Computed values

Within rev-vdW-DF2, the band of the O-H stretch of weakly hydrogen-bonded OH bonded to Si (the higher in wavenumber of 2 such; 2 modes per cell) at the reacting site after the step O-SiMe3* + AlCl3 → O-AlCl2* + SiMe3Cl (earlier: SiMe3(NMe2) binds at O-H and loses NMe2 as HNMe2) on hydroxylated α-cristobalite SiO₂(101) (single silanols, 4.9 OH/nm²) (computational cell 1.6 nm² in area) (remark: not checked against measurements; the product may have lower forms) is found to have an infrared intensity (per cell, field normal to the surface) of 17 km/mol.